DFT results

## YO$_{2}$H in Pca2$_{1}$
r²SCAN+rVV10 results
density: 4.77 g/cm³
E$_{hull}$ (compound itself excluded from the hull): 15 meV atom⁻¹
cohesive energy of the solid: 5.99 eV per atom